First-principles data

Cs2NaYbCl6 [Fm-3m] by DFT-HSE06 => effective mass of electrons 0.38 m₀
carbon dioxide [P42/mnm], at 1 GPa by revTPSS => effective mass of electrons 0.73 m₀
Si4H8N2S2 [C2/c], -3% biaxial strain in the (100) plane by DFT (LDA) => effective mass of electrons 1.12 m₀
ScAuSnS3 [Cmcm] by DFT-PBEsol (remark: doubtful: the gap is so narrow that the bands may be inverted) => effective mass of electrons 0.29 m₀
CIN [R3m], at 4 GPa by r2SCAN+D3(BJ)-ATM+SOC (remark: doubtful) => effective mass of electrons 0.81 m₀
ScInS2 [P63/mmc], +1% biaxial strain in the (10-10) plane by DFT-PBEsol (remark: doubtful) => effective mass of electrons 0.39 m₀
ZnLa2PbO6 [R-3] by mBJ => effective mass of electrons 0.79 m₀
MoCl6 [P-31m] by TASK => effective mass of electrons 1.42 m₀
CuMnPO5 [P-1] by DFT-r2SCAN (remark: doubtful) => effective mass of electrons 2.51 m₀
BaGa2GeO6 [R3], R3 order with 33% unlike pairs by DFT-r2SCAN => effective mass of electrons 0.44 m₀
zirconium germanate [I41/a], -0.5% biaxial strain in the (001) plane by DFT-PBEsol => effective mass of electrons 0.86 m₀
Ti3Si5C8 [P3m1], on the lattice of Zr3Si5C8 by DFT-PBEsol => effective mass of electrons 1.29 m₀
monoclinic Cu2GeS3 [Cc], -2% biaxial strain in the (100) plane by DFT-PBEsol (remark: doubtful: the gap is so narrow that the bands may be inverted) => effective mass of electrons 0.08 m₀
Zn2SiO4 [I-42d] by DFT (LDA) => effective mass of electrons 0.33 m₀
SrGaF5 [Immm] by DFT-r2SCAN => effective mass of electrons 0.57 m₀
HfTa2WO10 [P4], at 10 GPa by SCAN => effective mass of electrons 2.75 m₀
vanadyl phosphate [P42/mbc], -1% uniaxial strain along [001] by DFT-HSE06 => effective mass of electrons 2.72 m₀
spinel cadmium aluminate, at 4 GPa by MN12-SX => effective mass of electrons 0.37 m₀
Cd3Zn2Te5 [I-4m2] by DFT-r2SCAN => effective mass of electrons 0.10 m₀
Rb2PbTe2 [Ibam], -0.75% biaxial strain in the (001) plane by DFT-PBEsol (remark: doubtful) => effective mass of electrons 0.86 m₀
trigonal selenium [P3121], +4.5% uniaxial strain along [11-20] by DFT (LDA) (remark: doubtful: it relaxed to a cell whose proportions differ from the given one's by over 8%) => effective mass of electrons 0.08 m₀
C16H8S3 [P212121] by r2SCAN+rVV10 => effective mass of electrons 3.58 m₀
8H-zinc sulfide [P63mc], +2.4% biaxial strain in the (11-20) plane, other dimensions held by N12 => effective mass of electrons 0.19 m₀; vs observed: unstrained ZnS (hexagonal (C6v)): electron mass = 0.28 m_e (single crystal)
MnCd7SeTe7 [Pmm2] by DFT-PBEsol => effective mass of electrons 0.05 m₀
Li2ReI6 [P-31m] by DFT-r2SCAN (remark: not the ground state; doubtful) => effective mass of electrons 1.12 m₀
orthorhombic barium titanate, +4.5% shear strain between [010] and [100] by DFT-HSE06 => effective mass of electrons 0.81 m₀; vs observed: unstrained BaTiO3 (phase not stated): electron mass = 10 m_e (smallest effective mass, slightly oxygen-deficient)
PbZn3S3Te [R3m] by DFT-r2SCAN => effective mass of electrons 0.62 m₀
Y3ScO6 [R3], -1.6% uniaxial strain along [0001] by r2SCAN+D3(BJ)-ATM => effective mass of electrons 0.73 m₀
Cd4HfGeO8 [C2/m] by DFT-r2SCAN => effective mass of electrons 0.24 m₀
Cd2Zn3SSe4 [R3m] by PBEsol+D3(BJ) => effective mass of electrons 0.10 m₀
SnAt2 [P63mc] by r2SCAN+rVV10 => effective mass of electrons 0.20 m₀
Pb3Hg2S5 [R3m] by r2SCAN+rVV10 => effective mass of electrons 0.22 m₀